formula & symmetry & case & method & remark & result \\
\hline
LaAlO$_{3}$ in non-crystalline form & - & reaction La-O + HBr → La-Br + H-O of one molecule with one La-O bond, at one 2.45 Å La–O bond chosen for a low-energy transition state, attacked La bonded to 7 O, leaving O bonded to 1 Al and 2 La at 96° and 122° to that bond, in the product & r2SCAN+rVV10 & a learned potential made the glass; other bonds change too; the molecule falls apart with no barrier; the attacked bond doesn't fully break & distance between the attacked La and the leaving O 2.76 angstrom; interatomic distance from the attacked La center to the Br of the reacting molecule 3.16 angstrom; Br(molecule)–H(transferred) distance 2.29 angstrom; d(O_leaving–H_transferred) 0.99 angstrom \\
SiO2 on Si(001) (model 3) & - & Si dangling bond (backed by three Si, a centre of the Pb family) with As in place of the Si near the interface, 0.9 Å into the Si from interface 1 & r2SCAN & one site in one model; shallow levels aren't counted & equilibrium charge state for any Fermi level position in the Si gap 0.00 e \\
cubic Al & Fm-3m, cubic & random distribution of Pt on the Al sublattice, N$_{defects}$/N$_{sites}$ = 2.9/100 & PBEsol & - & typical nearest-neighbour Pt–Pt separation 4.34 angstrom; typical shortest Pt–Al distance for each Pt atom 2.72 angstrom; typical nearest-neighbour Al–Al separation 2.81 angstrom \\
monoclinic ZrO2 & P21/c & Al on Zr's site next to Ge on Zr's site, charge -1 & r2SCAN & - & q$_{Bader}$(O) for one atom 1.2 Å from the defect center -1.41 e; q$_{Bader}$(O) for one atom 2.0 Å from the defect center -1.40 e; q$_{Bader}$(O) for one atom 2.1 Å from the defect center -1.29 e; q$_{Bader}$(O) for one atom 2.3 Å from the defect center -1.30 e; q$_{Bader}$(O) for one atom 2.7 Å from the defect center -1.32 e; q$_{Bader}$(O) for one atom 2.8 Å from the defect center -1.34 e \\
reaction W(CH3)6(g) + (CH3)2NNH2(g) → W(s) + CH3NCH2(g) + HCN(g) + 5 CH4(g) & - & - & ωB97M(2) with measured sublimation enthalpies & the same calculation in ωB97M-V missed its lab check & ΔH_298K for the reaction -4.88 eV \\
the reaction CHC* → C2* + H* on Ru/Si-terminated CsCl-type RuSi(110) precovered with 14.4 Si per nm² & - & 0.97 nm² cell & harmonic transition-state theory on r2SCAN+rVV10//rev-vdW-DF2 & the same calculation in rev-vdW-DF2 missed its lab check on clean surfaces' barriers; the surface itself rearranges; the barrier may be too high, as the path starts above the reactants' lowest state & log10 of the reverse rate constant in s⁻¹ at 300 °C, per site at unit coverages 2.3 \\
Ru(10-10) with 1.1 O per nm² on its terrace & - & etch step *Ru + *O → RuO(g) (the Ru is an adatom, and takes O from the terrace), 0.92 nm² cell & rev-vdW-DF2//r2SCAN+rVV10 & not checked against measurements; a structure isn't fully relaxed; its electronic state is in doubt; r2SCAN+rVV10's magnetism here may be an artefact & energy barrier 0.82 eV; activation energy of the reverse reaction, measured from the adsorbed products 0.84 eV \\
amorphous InGaZnO$_{4}$ cooled from the melt at 3 K/ps & - & Zn atom (bonded to 4 O; 2.42 Å from the defect) (the higher in coupling of 2 such) at interstitial H (charge +1; as a hydroxyl; nearest metals Ga at 2.2 Å, Zn at 2.4 Å, Zn at 2.4 Å, Zn at 2.5 Å and In at 2.7 Å) & LAK on r2SCAN geometries & such values missed their lab check; a learned potential made the glass; the sign means little, as η is near 1 & C_Q (e²qQ/h) of ⁶⁷Zn -9.4 MHz \\
amorphous 2:3:1 indium-gallium-zinc oxide & - & Ga atom (bonded to 4 O at 1.82 to 1.87 Å), pristine structure from quench run 8 & LAK on r2SCAN geometries & such values missed their lab check; a learned potential made the glass & quadrupole interaction constant C_Q of the ⁷¹Ga nucleus 16.7 MHz \\
GaAs & - & gallium-site boron complexed with gallium-site copper, charge -1, Cs symmetry, atom: the defect's B, with 4 As as neighbours & r2SCAN & a nearby empty level may soften the modes too much & largest principal self-force constant with all other atoms frozen 10.2 eV/Å²; on-site IFC (intermediate axis, other atoms fixed) 8.78 eV/Å²; smallest eigenvalue of the on-site force-constant matrix with all other atoms held fixed 8.56 eV/Å² \\
reaction of adsorbed NiCl$_{2}$ with adsorbed BH$_{2}$ to form adsorbed NiCl and BH$_{2}$Cl on Ni(111) & - & - & r2SCAN+rVV10//rev-vdW-DF2 & the same calculation in rev-vdW-DF2 missed its lab check; only an estimate, as no saddle converged & reaction barrier referenced to the separately adsorbed reactants 0.44 eV \\
W on Hf's site near the interface of amorphous HfO2 on monolayer WS2 & - & 5.7 Å into the amorphous HfO2 from interface 1, at a site bonded to 6 O & HSE06+D3(BJ) & one site in one model; this method missed its lab check & effective electron correlation energy, U_eff, of the defect in charge state +1 0.70 eV \\
the reaction Ir(MeCp)(cod)* → Ir(cyclo[CCH2CH2CHCHCH2CH2CH])(MeCp)* + H* on Ir(111) precovered with 7.4 O per nm² & - & 1.61 nm² cell, cod: 1,5-cyclooctadiene & harmonic transition-state theory on r2SCAN+rVV10//rev-vdW-DF2 & the same calculation in rev-vdW-DF2 missed its lab check on clean surfaces' barriers; includes a transfer of charge that depends on the cell, and is probably overstated; may be too fast, as any rise to the separated fragments isn't counted & log10 k$_{f}$(200 °C) in s⁻¹ 2.7; log10 k$_{f}$(300 °C) in s⁻¹ 4.5; log10 k$_{f}$(400 °C) in s⁻¹ 5.7 \\
t-phase ZrO$_{2}$ (P42/nmc) with 12.5% Al (cation-site basis) and 3.12% compensating O vacancies (O-site basis) & - & ε$_{xx}$ = ε$_{yy}$ = -2% referred to the polar phase's (001) plane, this phase's own lowest-energy orientation, one SQS realization, Zr$_{28}$Al$_{4}$O$_{62}$ & PBEsol & not checked against measurements; the tetragonal cell is distorted, and is tetragonal only on average & orientationally averaged ε$_{∞}$ 5.27 \\
surface-hydroxylated α-Al$_{2}$O$_{3}$(0001) with bridge-bonded OH at an areal density of 15.3 nm⁻² & - & band of the symmetric Al-C stretch of CH3 bonded to Al (3 modes per cell) at the reacting site after the step O-SiMe3* + Al2Me6 → O-Al2Me5* + SiMe4 (earlier: SiMe3(NMe2) binds at O-H and loses NMe2 as HNMe2), 1.4 nm² surface cell & PBEsol & such values missed their lab check in r2SCAN+rVV10; the product may have lower forms; less sure, as it couples to atoms that were held & intensity-weighted ⟨ν̃_harm⟩ 505 1/cm \\
hydroxylated m-HfO$_{2}$(-111) with 2.3 terminal and 2.3 bridging OH groups per nm² & - & reaction CoCp(CO)2 → Co(C5H5)(CO)* + CO (neutral ligand's displacement), 1.31 nm² supercell & transition-state theory on HSE06-D3(BJ)//r2SCAN+rVV10 & not checked against measurements; a spin crossing wasn't calculated; its electronic state is in doubt; the barrier may be largely the molecule's release from another site; the products lie above the transition state & log10(k/s⁻¹) from the adsorbed state at 300 °C 3.2; log10(k/s⁻¹) from the adsorbed state at 400 °C 4.9 \\